First-principles data

tugtupite (Na4BeAlSi4O12Cl) | r2SCAN (remark: signs depend on the cell's orientation) | ionic Pockels tensor component r63^ion: 0.00 pm/V | ionic Pockels tensor component r41^ion: 0.02 pm/V | ionic Pockels tensor component r13^ion: -0.08 pm/V | ionic Pockels tensor component r51^ion: 0.02 pm/V
triclinic BaGa2SiSe6 (P1) | r2SCAN and r2SCAN+rVV10 (remark: signs depend on the cell's orientation) | ionic Pockels tensor component r33^ion: -1.56 pm/V | ionic Pockels tensor component r11^ion: -0.60 pm/V | ionic Pockels tensor component r22^ion: -0.91 pm/V | ionic Pockels tensor component r12^ion: -0.67 pm/V | ionic Pockels tensor component r43^ion: 0.25 pm/V | ionic Pockels tensor component r61^ion: -0.46 pm/V